Simulation summary

Task: estimate the HSE06 result for RbPaCl6 (space group R-3m).
Answer: computed band gap Eg 3.93 eV

Q: What does HSE06 give for KBe2AsH2 (space group Cmcm)?
A: The computed smallest direct band-gap energy Eg,dir is 3.40 eV and the computed band gap including spin-orbit coupling is 3.10 eV.

Task: estimate the r²SCAN result for TaVMo14 (space group Cmmm).
Answer: unscreened Drude plasma frequency ħω_p 7.58 eV, minimum Drude plasma frequency over polarization directions 7.36 eV, energy of the lowest plasmon mode 11.12 eV, plasmonic figure of merit −ε′/ε″ at 633 nm 0.02, αs (opaque sample) 34 % and fraction of daylight transmitted by a 10-nm-thick film 14 %

Task: estimate the r²SCAN result for SrPd7Sn2P2 (space group C2/m).
Answer: hyperbolic window width 0.00 eV and absorptive part ε2 of the interband dielectric function averaged from 800 to 2500 nm 28

Q: What does r²SCAN give for ZrPd2Pt (space group Cmcm)?
A: The electric field gradient Vzz at Zr is -3.99 ×10²¹ V/m², the Zr-site field-gradient asymmetry parameter is 0.19, the magnitude of CQ(Zr) is 17.0 MHz, the highest Zr NQR frequency is 5.06 MHz, the electric field gradient Vzz at Pd is 7.69 ×10²¹ V/m² and the Pd-site field-gradient asymmetry parameter is 0.19.

Q: What does r²SCAN give for SrAu3Ga4 (space group P4/mmm)?
A: The R at λ = 450 nm is 63 %, the R at λ = 550 nm is 70 %, the R at λ = 633 nm is 71 % and the R at λ = 650 nm is 69 %.

Task: estimate the r²SCAN result for Mg4Ag3Au (space group R-3m).
Answer: plasma frequency 7.96 eV, root-mean-square Fermi velocity 12.8 ×10⁵ m/s, ρ0 × λ 10.2 ×10⁻¹⁶ Ω m², minimum plasma energy ħω_p 7.71 eV, ħω_p (max) 8.08 eV and ρ × λ (best axis) 9.90 ×10⁻¹⁶ Ω m²

Task: estimate the r²SCAN result for Ca2Pd (space group Pnma).
Answer: Ca 3d contribution to N(EF) in states per eV per Ca atom 0.35 and Pd 4d contribution to N(EF) in states per eV per Pd atom 0.075

Task: estimate the r²SCAN + SOC result for KNaBe2F6 (space group C2/c).
Answer: SOC-induced valence-band spin splitting 0.00 meV, α (VB spin splitting) 0.00 eV Å, conduction band spin-splitting energy 0.00 meV and k-linear conduction-band spin-splitting coefficient 0.00 eV Å

Q: What does r²SCAN give for KHS3 (space group P21)?
A: The average volume of potassium atoms by Bader partitioning is 21.8 Å3, the average volume of hydrogen atoms by Bader partitioning is 4.7 Å3 and the average volume of sulfur atoms by Bader partitioning is 29.7 Å3.

Task: estimate the r²SCAN+rVV10 result for KCuS (space group Pnma).
Answer: electron density-of-states effective mass 0.71 m₀, NC (300 K) 1.5e+19 cm^-3, splitting between the lowest and second-lowest conduction bands 0.22 eV, hole mass 1.0 m₀, effective hole mass for density of states calculations 7.4 m₀ and effective density of states at the valence band edge at 300 K 5.1e+20 cm^-3

Task: estimate the r²SCAN+rVV10 result for ordered Rb1.5Li0.5NpSe3 (space group C2/m).
Answer: separation of the two highest valence bands in the VBM spin channel 0.04 eV